Calculations on a Zn atom (bonded to 4 O; 2.88 Å from the defect) at an O vacancy holding one H (charge -1; as H on metal; the missing O was bonded to 2 In and 2 Zn; nearest metals Zn at 1.9 Å, In at 2.1 Å, Zn at 2.4 Å, In at 2.5 Å and Zn at 2.9 Å) in amorphous In-Zn-O with In:Zn = 1:2 with HSE06 on r2SCAN geometries (remark: such values missed their lab check; a learned potential made the glass; it may ionize in a larger cell; metals trap two of the electrons, and in HSE06 such forms are almost never as stable as charge +1; includes a lasting rearrangement of the glass) yield a ⁶⁷Zn quadrupolar coupling constant C_Q of 21.0 MHz.

With r2SCAN on r2SCAN+rVV10 geometries, we obtain for the reaction Si-O + H2 → Si-H + H-O of one molecule with one Si-O bond in amorphous La2Si2O7 (at one 1.61 Å bond picked as typical, with the attacked Si bonded to 4 O, and the leaving O to 1 Si and 2 La at angles of 95° and 139° to the bond) (remark: barely checked against measurements; a learned potential made the glass; other bonds change too; probably about 0.2 eV too low, to judge by coupled cluster on molecules; the search is unsure in glasses with a metal; includes the molecule's move from another atom, where it may react more easily; the attacked bond doesn't fully break) an activation barrier ΔE‡ referenced to the molecule's most stable precursor state at the bond of 2.28 eV.

Calculations on a vacancy of O next to a vacancy of O in β-Ga2O3 (space group C2/m) (charge +1, spin 1/2, on the O site with 3 Ga at a mean 1.91 Å and the O site with 3 Ga at a mean 1.87 Å, about C1 symmetry, nucleus: Ga with 2 O at 1.90 to 1.92 Å and 1 Ga at 2.56 Å, with the most spin) with PBEsol on HSE06 geometries (remark: this charge is never the stable one) yield a spin-up minus spin-down electron count in the atom's Voronoi cell of 0.269 electrons.

With PBEsol on rescaled r2SCAN geometries, we obtain for S_{i} diffusion in Ti (titanium) (space group P63/mmc, #194) (remark: not checked against measurements) an activation barrier for 3D migration neglecting zero-point vibrational energy of 1.40 eV and a ZPE-corrected 3D migration barrier (ZPE from r2SCAN) of 1.37 eV.

With r2SCAN, we obtain for B on N's site in BN (space group F-43m) (net spin 0 μB at charge +2 and 1 μB at charge +1) (remark: the spin is unsure; one charge would lose its carrier to a band; such barriers missed their lab check, and real ones can be far lower) a classical activation energy for hole capture at charge +1, from the CC diagram of 0.23 eV and an Eb (Marcus), hole capture, q = +1 of 0.21 eV.

With HSE06, we obtain for F on O's site in amorphous In-Ga oxide (In:Ga = 3:1) (at an O site originally bonded to Ga at 1.82 Å, In at 2.23 Å, In at 2.24 Å) (remark: a learned potential made the glass; not checked against measurements; one site in one model) a Fermi level, counted upwards from the conduction band minimum, at which the ion takes two electrons and parts into a neutral O vacancy and a distant ion (charge +1) of 0.98 eV.

With r2SCAN, we obtain for RuO2 (ruthenium oxide) (space group P42/mnm, #136) (rutile-type, pulled along [100] with all other stress components at zero) (remark: not checked against measurements; run without spin, though a magnetic state lies lower at the highest stress; in r2SCAN an instability sets in before the peak) a critical engineering strain εc at peak tensile stress of 27.5 %.

Calculations on a Ga atom (bonded to 4 O at 1.84 to 1.89 Å) (the highest in coupling of 3 such) in amorphous In-Ga-O with In:Ga = 1:5 (undefected host, quenched structure no. 3) with LAK on r2SCAN geometries (remark: such values missed their lab check; a learned potential made the glass) yield a nuclear quadrupole coupling constant C_Q of ⁷¹Ga of 12.7 MHz.

Calculations on the P_{C}–C_{i} pair in 4H-carborundum (at the k site of the C sublattice, magnetization 0 μB (charge state +3) and 1 μB (charge state +2), metastable geometry in charge state +3) with r2SCAN (remark: it has rearranged away from the named sites; the pair isn't bound at some charges; one charge would lose its carrier to a band) yield a configuration-coordinate difference ΔQ between the q = +3 and q = +2 equilibrium geometries of 3.60 amu^½ Å and a largest shift in atomic position between the relaxed +3 and +2 charge states of 0.77 Å.

Calculations on gaseous BF(OH)2 (name: fluorodihydroxyborane) with G0W0@ωB97X-D3(BJ)//ωB97X-D3(BJ) yield a binding energy of the occupied level numbered 1 from the HOMO, degenerate sets counted once of 12.9 eV, a binding energy of the occupied level numbered 2 from the HOMO, degenerate sets counted once of 14.2 eV, a binding energy of the occupied level numbered 3 from the HOMO, degenerate sets counted once of 14.3 eV, a binding energy of the occupied level numbered 4 from the HOMO, degenerate sets counted once of 14.5 eV, a binding energy of the occupied level numbered 5 from the HOMO, degenerate sets counted once of 16.1 eV and a binding energy of the occupied level numbered 6 from the HOMO, degenerate sets counted once of 16.8 eV.

With HSE06+rVV10 on r2SCAN+rVV10 geometries, we obtain for single Ca atom on S-deficient freestanding monolayer GaS, one S atom removed from the top surface (remark: not checked against measurements) a ΔE‡ for downward passage through the sheet, relative to the landing site on the upper face of 1.97 eV and a permeation barrier through the sheet from the lower side, relative to the adsorption site where the atom lands of 1.80 eV.

Calculations on a NbOFCl monolayer adopting the NbOI2 structure, bridging Cl and F alternating, metals dimerized across Cl (uniform switching path, fixed lattice constants) with PBEsol (remark: not checked against measurements) yield a switching barrier of 9.94 meV per 8-atom cell.